Relaxed structures from a DFT study of Cu on Si's site at the Lomer edge dislocation in Si (Fd-3m)

They can include metastable forms and reference structures, such as a clean host or a free molecule. Learned potentials proposed many of the starting structures, and made any amorphous part.

The defect in the dipole's cell (CuSi559, charge -1), relaxed in r2SCAN:
560
Lattice="19.118 -19.3038 -1.9265 19.1181 19.3038 1.9234 0 0 15.3992" pbc="T T T"
Si 19.19 -17.247 -0.002
Si 21.209 -15.866 -0.003
Si 17.379 -15.842 -0.002
Si 15.884 -11.68 -0.003
Si 19.622 -11.739 -0.003
Si 23.466 -11.733 -0.003
Si 12.11 -11.565 -0.007
Si 25.448 -10.37 -0.003
Si 14.036 -10.299 -0.005
Si 17.776 -10.318 -0.003
Si 21.547 -10.346 -0.003
Si 8.274 -6.47 -0.001
Si 12.113 -6.474 -0.003
Si 15.829 -6.306 -0.002
Si 19.539 -6.187 -0.004
Si 23.401 -6.162 -0.002
Si 27.352 -6.037 -0.002
Si 31.275 -6.039 -0.002
Si 10.195 -5.236 -0.001
Si 6.492 -5.019 -0.001
Si 13.898 -5.024 -0.002
Si 17.584 -4.812 -0.004
Si 21.403 -4.795 -0.006
Si 25.294 -4.736 -0.004
Si 33.334 -4.738 -0.002
Si 29.317 -4.576 -0.002
Si 9.009 -1.239 -0.001
Si 11.393 -1.239 -0.002
Si 5.41 -0.762 -0.001
Si 14.997 -0.759 -0.004
Si 1.534 -0.705 -0.001
Si 18.89 -0.686 -0.011
Si 35.891 -0.663 -0.004
Si 22.799 -0.611 -0.015
Si 26.661 -0.58 0.031
Si 31.941 -0.541 -0.003
Si 18.843 -18.591 1.923
Si 17.571 -14.485 1.922
Si 21.39 -14.495 1.922
Si 19.525 -13.107 1.922
Si 23.393 -13.136 1.922
Si 15.817 -12.992 1.923
Si 10.184 -9.022 1.917
Si 14.044 -9.012 1.921
Si 17.781 -8.981 1.922
Si 21.55 -8.954 1.922
Si 25.449 -8.935 1.922
Si 29.314 -8.93 1.922
Si 12.117 -7.754 1.92
Si 8.262 -7.743 1.925
Si 15.889 -7.623 1.921
Si 19.627 -7.559 1.92
Si 23.469 -7.568 1.921
Si 27.377 -7.486 1.922
Si 10.198 -3.989 1.923
Si 6.586 -3.717 1.924
Si 13.81 -3.72 1.923
Si 17.404 -3.45 1.918
Si 21.235 -3.42 1.916
Si 25.175 -3.339 1.924
Si 33.459 -3.339 1.922
Si 29.321 -3.127 1.934
Si 8.51 -2.474 1.923
Si 11.888 -2.475 1.923
Si 4.987 -2.095 1.924
Si 15.411 -2.097 1.921
Si 19.216 -2.041 1.915
Si 23.077 -1.998 1.906
Si 35.564 -2.017 1.922
Si 27.09 -1.916 1.935
Si 31.562 -1.895 1.923
Si 7.94 1.897 1.924
Si 12.459 1.895 1.923
Si 3.934 2.024 1.924
Si 16.467 2.023 1.921
Si 24.118 2.046 1.927
Si 20.332 2.057 1.918
Si 34.509 2.101 1.921
Si 27.606 2.476 1.917
Si 30.987 2.477 1.919
Si 10.199 3.109 1.923
Si 6.042 3.343 1.924
Si 14.356 3.341 1.923
Si 18.309 3.437 1.92
Si 22.145 3.455 1.908
Si 25.675 3.709 1.931
Si 32.909 3.721 1.921
Si 29.296 3.988 1.922
Si 8.257 7.482 1.923
Si 12.134 7.481 1.923
Si 16.043 7.568 1.923
Si 19.874 7.577 1.931
Si 23.61 7.638 1.933
Si 27.355 7.723 1.909
Si 10.196 8.924 1.923
Si 14.062 8.931 1.923
Si 17.953 8.966 1.929
Si 21.72 8.995 1.928
Si 25.454 9.018 1.927
Si 29.29 8.994 1.914
Si 23.681 12.999 1.923
Si 16.109 13.14 1.925
Si 19.974 13.114 1.924
Si 18.11 14.501 1.924
Si 21.927 14.492 1.924
Si 19.192 -17.247 3.848
Si 21.211 -15.866 3.848
Si 17.382 -15.841 3.848
Si 15.888 -11.679 3.849
Si 19.623 -11.739 3.848
Si 23.466 -11.733 3.847
Si 12.12 -11.557 3.849
Si 25.448 -10.371 3.847
Si 14.043 -10.292 3.849
Si 17.778 -10.317 3.848
Si 21.548 -10.346 3.847
Si 8.277 -6.467 3.849
Si 12.111 -6.48 3.849
Si 15.828 -6.308 3.846
Si 19.535 -6.19 3.844
Si 23.398 -6.167 3.847
Si 27.352 -6.04 3.848
Si 10.197 -5.234 3.849
Si 6.493 -5.018 3.849
Si 13.895 -5.027 3.848
Si 17.582 -4.811 3.844
Si 21.4 -4.8 3.841
Si 25.291 -4.742 3.846
Si 33.334 -4.737 3.848
Si 9.007 -1.241 3.849
Si 11.39 -1.242 3.849
Si 5.41 -0.762 3.849
Si 14.986 -0.764 3.847
Si 1.536 -0.706 3.849
Si 18.863 -0.706 3.846
Si 22.736 -0.67 3.847
Si 35.897 -0.663 3.847
Si 26.669 -0.554 3.849
Si 31.953 -0.542 3.847
Si 7.547 0.546 3.849
Si 12.85 0.545 3.848
Si 3.601 0.67 3.849
Si 16.796 0.669 3.847
Si 20.673 0.714 3.845
Si 34.087 0.768 3.847
Si 28.112 1.246 3.845
Si 30.494 1.247 3.847
Si 10.197 4.571 3.848
Si 6.168 4.741 3.849
Si 14.226 4.739 3.848
Si 18.122 4.806 3.846
Si 21.935 4.809 3.838
Si 25.602 5.02 3.848
Si 33.007 5.024 3.846
Si 29.303 5.236 3.846
Si 8.233 6.034 3.848
Si 12.162 6.032 3.848
Si 16.119 6.165 3.848
Si 19.985 6.196 3.846
Si 23.679 6.314 3.849
Si 27.381 6.47 3.849
Si 31.223 6.471 3.847
Si 14.06 10.366 3.849
Si 23.613 11.687 3.849
Si 12.134 11.816 3.849
Si 22.117 15.849 3.848
Si 18.288 15.873 3.848
Si 20.306 17.254 3.848
Si 31.279 -6.045 3.851
Si 29.322 -4.586 3.852
Si 24.538 0.768 3.864
Si 21.722 10.329 3.851
Si 25.458 10.3 3.851
Si 17.953 10.354 3.853
Si 16.036 11.738 3.851
Si 19.877 11.748 3.85
Si 18.843 -18.591 5.773
Si 17.571 -14.485 5.774
Si 21.39 -14.495 5.773
Si 19.525 -13.107 5.773
Si 23.392 -13.136 5.772
Si 15.817 -12.992 5.774
Si 10.184 -9.022 5.782
Si 14.045 -9.01 5.777
Si 17.781 -8.98 5.773
Si 21.549 -8.955 5.772
Si 25.448 -8.936 5.772
Si 29.314 -8.932 5.772
Si 12.117 -7.753 5.779
Si 8.263 -7.742 5.774
Si 15.89 -7.62 5.775
Si 19.627 -7.557 5.772
Si 23.468 -7.57 5.772
Si 27.377 -7.488 5.772
Si 10.197 -3.99 5.775
Si 6.585 -3.717 5.774
Si 13.807 -3.723 5.773
Si 17.396 -3.458 5.772
Si 21.221 -3.438 5.772
Si 25.168 -3.346 5.772
Si 33.459 -3.339 5.773
Si 29.314 -3.12 5.772
Si 8.508 -2.474 5.774
Si 11.886 -2.476 5.774
Si 4.987 -2.095 5.775
Si 15.406 -2.099 5.773
Si 19.206 -2.051 5.772
Si 23.061 -2.024 5.771
Si 35.565 -2.017 5.772
Si 27.065 -1.898 5.773
Si 31.563 -1.894 5.773
Si 7.94 1.897 5.774
Si 12.456 1.895 5.774
Si 3.935 2.023 5.774
Si 16.46 2.021 5.773
Si 20.319 2.054 5.772
Si 24.103 2.09 5.774
Si 34.513 2.102 5.772
Si 27.615 2.477 5.772
Si 30.994 2.479 5.773
Si 10.198 3.109 5.774
Si 6.043 3.343 5.774
Si 14.352 3.341 5.774
Si 18.301 3.437 5.773
Si 22.124 3.465 5.773
Si 25.692 3.721 5.774
Si 32.915 3.724 5.772
Si 29.303 3.992 5.773
Si 8.258 7.481 5.774
Si 12.135 7.48 5.774
Si 16.043 7.567 5.773
Si 19.884 7.561 5.773
Si 23.611 7.625 5.773
Si 27.375 7.746 5.774
Si 10.197 8.922 5.773
Si 14.063 8.93 5.773
Si 17.96 8.957 5.774
Si 21.723 8.989 5.773
Si 25.454 9.013 5.773
Si 29.305 9.011 5.773
Si 23.682 13.001 5.773
Si 16.108 13.142 5.774
Si 19.974 13.117 5.774
Si 18.11 14.503 5.773
Si 21.928 14.493 5.773
Si 19.19 -17.247 7.699
Si 21.209 -15.866 7.698
Si 17.379 -15.842 7.698
Si 15.885 -11.679 7.7
Si 19.621 -11.739 7.698
Si 23.465 -11.734 7.697
Si 12.11 -11.564 7.705
Si 25.447 -10.371 7.698
Si 14.036 -10.297 7.702
Si 17.776 -10.317 7.699
Si 21.546 -10.346 7.698
Si 8.274 -6.469 7.7
Si 12.113 -6.473 7.701
Si 15.829 -6.305 7.701
Si 19.535 -6.19 7.7
Si 23.399 -6.167 7.697
Si 27.353 -6.04 7.696
Si 31.279 -6.045 7.693
Si 10.195 -5.235 7.7
Si 6.492 -5.018 7.7
Si 13.898 -5.022 7.701
Si 17.584 -4.81 7.701
Si 21.4 -4.801 7.702
Si 25.292 -4.742 7.697
Si 33.336 -4.739 7.697
Si 29.322 -4.586 7.693
Si 9.007 -1.241 7.699
Si 11.39 -1.242 7.7
Si 5.41 -0.762 7.7
Si 14.986 -0.764 7.698
Si 1.536 -0.706 7.7
Si 18.862 -0.707 7.699
Si 22.735 -0.67 7.696
Si 35.897 -0.663 7.697
Si 26.669 -0.554 7.697
Si 31.953 -0.542 7.697
Si 7.547 0.546 7.699
Si 12.85 0.545 7.699
Si 3.601 0.67 7.699
Si 16.795 0.668 7.699
Si 20.672 0.713 7.699
Si 24.538 0.767 7.684
Si 34.087 0.768 7.697
Si 28.112 1.246 7.7
Si 30.494 1.247 7.699
Si 10.197 4.571 7.699
Si 6.168 4.741 7.699
Si 14.226 4.739 7.699
Si 18.121 4.806 7.7
Si 21.935 4.809 7.709
Si 25.602 5.019 7.7
Si 33.007 5.024 7.699
Si 29.302 5.236 7.699
Si 8.233 6.033 7.699
Si 12.161 6.032 7.699
Si 16.119 6.165 7.699
Si 19.984 6.196 7.701
Si 23.679 6.314 7.697
Si 27.381 6.47 7.699
Si 31.223 6.471 7.698
Si 21.722 10.329 7.696
Si 25.458 10.301 7.696
Si 14.063 10.363 7.699
Si 17.954 10.354 7.695
Si 16.036 11.738 7.697
Si 19.877 11.748 7.697
Si 23.613 11.687 7.697
Si 12.138 11.809 7.699
Si 22.117 15.849 7.699
Si 18.288 15.873 7.699
Si 20.306 17.254 7.698
Si 18.839 -18.591 9.623
Si 17.564 -14.486 9.624
Si 21.386 -14.495 9.623
Si 19.52 -13.108 9.623
Si 23.391 -13.136 9.623
Si 15.81 -12.993 9.624
Si 10.183 -9.02 9.627
Si 14.044 -9.01 9.625
Si 17.781 -8.98 9.624
Si 21.55 -8.954 9.622
Si 25.449 -8.935 9.622
Si 29.314 -8.93 9.622
Si 12.117 -7.752 9.625
Si 8.258 -7.745 9.625
Si 15.89 -7.621 9.625
Si 19.627 -7.558 9.625
Si 23.469 -7.568 9.623
Si 27.377 -7.486 9.622
Si 10.197 -3.989 9.625
Si 6.586 -3.717 9.625
Si 13.811 -3.718 9.625
Si 17.404 -3.449 9.627
Si 21.234 -3.422 9.626
Si 25.175 -3.34 9.618
Si 33.46 -3.34 9.622
Si 29.321 -3.127 9.611
Si 8.509 -2.473 9.624
Si 11.887 -2.475 9.625
Si 4.986 -2.095 9.625
Si 15.411 -2.096 9.625
Si 19.216 -2.04 9.631
Si 23.076 -2.003 9.634
Si 35.564 -2.018 9.622
Si 27.089 -1.916 9.61
Si 31.563 -1.896 9.621
Si 7.94 1.897 9.624
Si 12.459 1.896 9.625
Si 3.934 2.023 9.624
Si 16.467 2.022 9.625
Si 24.117 2.045 9.622
Si 20.331 2.056 9.627
Si 34.509 2.101 9.623
Si 27.605 2.475 9.627
Si 30.987 2.477 9.627
Si 10.199 3.109 9.624
Si 6.042 3.343 9.624
Si 14.356 3.341 9.625
Si 18.309 3.437 9.627
Si 22.145 3.455 9.638
Si 25.674 3.708 9.618
Si 32.909 3.721 9.624
Si 29.295 3.988 9.623
Si 8.257 7.481 9.624
Si 12.134 7.48 9.624
Si 16.043 7.568 9.625
Si 19.873 7.577 9.616
Si 23.61 7.637 9.614
Si 27.354 7.722 9.639
Si 10.196 8.922 9.624
Si 14.062 8.93 9.625
Si 17.953 8.966 9.619
Si 21.72 8.995 9.619
Si 25.454 9.018 9.62
Si 29.29 8.994 9.632
Si 23.681 12.999 9.623
Si 16.11 13.139 9.623
Si 19.975 13.114 9.623
Si 18.11 14.502 9.623
Si 21.927 14.492 9.623
Si 19.179 -17.246 11.548
Si 21.203 -15.866 11.547
Si 17.363 -15.843 11.547
Si 15.885 -11.68 11.548
Si 19.621 -11.739 11.548
Si 23.466 -11.733 11.547
Si 12.111 -11.561 11.549
Si 25.448 -10.37 11.547
Si 14.037 -10.297 11.548
Si 17.776 -10.318 11.548
Si 21.547 -10.346 11.547
Si 8.273 -6.469 11.549
Si 12.113 -6.473 11.549
Si 15.829 -6.306 11.549
Si 19.539 -6.187 11.548
Si 23.401 -6.163 11.546
Si 27.352 -6.037 11.546
Si 31.275 -6.039 11.547
Si 10.194 -5.235 11.549
Si 6.491 -5.019 11.549
Si 13.898 -5.023 11.549
Si 17.584 -4.812 11.549
Si 21.404 -4.795 11.55
Si 25.294 -4.736 11.547
Si 33.334 -4.738 11.547
Si 29.317 -4.576 11.546
Si 9.009 -1.239 11.549
Si 11.393 -1.239 11.55
Si 5.409 -0.762 11.55
Si 1.534 -0.706 11.55
Si 35.891 -0.663 11.547
Si 26.66 -0.58 11.514
Si 31.941 -0.541 11.548
Si 7.546 0.547 11.549
Si 12.858 0.545 11.549
Si 3.6 0.67 11.549
Si 34.078 0.766 11.546
Si 28.093 1.228 11.549
Si 30.474 1.244 11.55
Si 10.198 4.571 11.549
Si 6.167 4.741 11.549
Si 14.229 4.739 11.55
Si 32.997 5.024 11.548
Si 8.232 6.033 11.549
Si 12.162 6.032 11.55
Si 19.972 6.218 11.537
Si 23.664 6.326 11.532
Si 21.722 10.326 11.548
Si 25.453 10.297 11.549
Si 14.06 10.367 11.548
Si 17.954 10.352 11.548
Si 16.037 11.737 11.548
Si 19.877 11.747 11.548
Si 23.612 11.686 11.547
Si 12.134 11.816 11.548
Si 22.116 15.848 11.548
Si 18.288 15.872 11.549
Si 20.306 17.254 11.548
Si 14.998 -0.758 11.551
Si 18.89 -0.686 11.556
Si 22.797 -0.617 11.553
Si 16.813 0.671 11.55
Si 20.718 0.724 11.556
Si 24.636 0.815 11.576
Si 18.127 4.809 11.552
Si 21.908 4.838 11.551
Si 25.539 4.963 11.575
Si 29.276 5.225 11.555
Si 16.121 6.164 11.55
Si 27.336 6.428 11.564
Si 31.203 6.461 11.553
Si 18.839 -18.591 13.473
Si 17.565 -14.486 13.472
Si 21.387 -14.495 13.472
Si 19.521 -13.108 13.472
Si 23.391 -13.136 13.471
Si 15.81 -12.994 13.472
Si 10.184 -9.02 13.471
Si 14.044 -9.01 13.472
Si 17.782 -8.98 13.472
Si 21.551 -8.953 13.472
Si 25.449 -8.934 13.472
Si 29.313 -8.929 13.472
Si 12.117 -7.752 13.472
Si 8.258 -7.745 13.473
Si 15.89 -7.622 13.473
Si 19.628 -7.558 13.472
Si 23.47 -7.566 13.471
Si 27.378 -7.484 13.472
Si 10.198 -3.989 13.474
Si 6.586 -3.716 13.474
Si 13.812 -3.719 13.473
Si 17.405 -3.451 13.472
Si 21.243 -3.415 13.472
Si 25.173 -3.336 13.471
Si 33.457 -3.339 13.472
Si 29.305 -3.113 13.472
Si 8.51 -2.473 13.473
Si 11.888 -2.476 13.474
Si 4.986 -2.096 13.474
Si 15.413 -2.098 13.473
Si 19.218 -2.046 13.472
Si 23.083 -1.992 13.47
Si 35.562 -2.018 13.472
Si 27.066 -1.889 13.472
Si 31.558 -1.896 13.472
Si 7.941 1.897 13.474
Si 12.475 1.898 13.474
Cu 23.982 1.926 13.474
Si 3.93 2.024 13.474
Si 16.513 2.032 13.473
Si 20.476 2.1 13.472
Si 34.484 2.103 13.471
Si 27.494 2.438 13.472
Si 30.939 2.491 13.472
Si 10.205 3.11 13.473
Si 6.041 3.343 13.473
Si 14.38 3.342 13.474
Si 18.377 3.44 13.473
Si 22.309 3.553 13.472
Si 25.483 3.592 13.478
Si 32.877 3.723 13.471
Si 29.204 3.968 13.472
Si 8.257 7.482 13.473
Si 12.134 7.481 13.473
Si 16.042 7.569 13.474
Si 19.877 7.571 13.473
Si 23.606 7.621 13.473
Si 27.355 7.727 13.473
Si 10.196 8.924 13.474
Si 14.061 8.932 13.474
Si 17.955 8.963 13.473
Si 21.722 8.991 13.473
Si 25.446 9.011 13.473
Si 29.291 8.997 13.472
Si 23.681 12.999 13.473
Si 16.108 13.14 13.474
Si 19.974 13.113 13.473
Si 18.11 14.501 13.473
Si 21.927 14.491 13.473
Si 7.547 0.547 15.398
Si 12.858 0.545 15.398
Si 3.6 0.67 15.399
Si 16.812 0.671 15.396
Si 20.717 0.725 15.387
Si 24.642 0.82 15.371
Si 34.078 0.766 15.397
Si 28.094 1.229 15.395
Si 30.475 1.245 15.395
Si 10.198 4.572 15.398
Si 6.167 4.741 15.398
Si 14.229 4.739 15.397
Si 18.128 4.809 15.394
Si 21.91 4.838 15.394
Si 25.541 4.966 15.375
Si 32.997 5.023 15.395
Si 29.276 5.225 15.39
Si 8.232 6.034 15.398
Si 12.163 6.032 15.397
Si 16.121 6.165 15.397
Si 19.973 6.218 15.409
Si 23.664 6.326 15.414
Si 27.338 6.43 15.383
Si 31.203 6.46 15.391
Si 21.722 10.326 15.398
Si 25.453 10.297 15.397
Si 14.059 10.368 15.398
Si 17.954 10.352 15.4
Si 16.037 11.737 15.399
Si 19.877 11.746 15.399
Si 23.612 11.686 15.398
Si 12.134 11.818 15.398
Si 22.116 15.848 15.398
Si 18.287 15.872 15.398
Si 20.305 17.253 15.398
